Computed values

D1a WNi4 / DFT (LDA) / E_form: -0.15 eV atom⁻¹
trigonal MgZn5Se2Te4 (space group P3m1) / DFT-PBEsol (remark: without LO-TO splitting) / highest-frequency Γ mode without LO–TO splitting: 274 cm⁻¹
cubic MgHfRuCu (space group F-43m) / DFT-PBEsol / calculated VBM–CBM gap: 0.00 eV
LaYCN2O2 (space group P3m1) / DFT (LDA) / electron effective mass: 0.89 m₀
trigonal Mg3Hg3S4Se2 (space group P3m1) / DFT-r2SCAN / frequency of the lowest Γ-point optical mode (negative values denote imaginary frequencies): 16.58 cm⁻¹
tetragonal In3N2P (space group I-4m2) / PET-OMAD-S (machine-learned potential) / E_form: 0.03 eV atom⁻¹
tetragonal Cu2GaScTe4 (space group I-4) / MACE-MPA-0 (machine-learned potential) / C44: 17.52 GPa / Poisson's ratio ν_H in the Hill approximation: 0.372 / longitudinal sound velocity v_l (polycrystalline): 3.415 km/s / speed of sound (shear waves, polycrystal): 1.539 km/s / Θ_D (elastic): 166.7 K
orthorhombic Zn4SeTe3 (space group Pmm2) / DFT-r2SCAN / electron effective mass: 0.12 m₀